Computed values

Crystal & Case & Theory & Remark & Lower limit of log10 of the uptake-rate ratio W(110)/SiO2 at 250 °C & Lower limit of log10 of the uptake-rate ratio W(110)/SiO2 at 350 °C & Upper bound of log_10(r_W(110)/r_SiO2), r = uptake rate, at 250 °C & Upper bound of log_10(r_W(110)/r_SiO2), r = uptake rate, at 350 °C \\
\hline
clean W(110) compared with amorphous SiO2 with an OH density of 4.1 nm⁻² & initial uptake of tricarbonyl(trimethylenemethane)ruthenium after the inhibitor 3-hexyne (100 Pa; a layer with a one-molecule gap in each cell wherever it stays), gas-phase precursor at a pressure of 10 Pa & transition-state theory on rev-vdW-DF2//r²SCAN+rVV10 (no better than guessing on published processes) & this method missed its lab check on sticking probabilities; first steps on ideal surfaces, not a film's selectivity; one patch of a glass that a learned potential made; the limits are for a further step that takes 1 s or no time; the reference surface relaxed to a lower form; the slab has a lower form; this approach missed its lab check on selectivity; uptake on W(110) is rough & 2.5 & 1.9 & 4.9 & 5.9 \\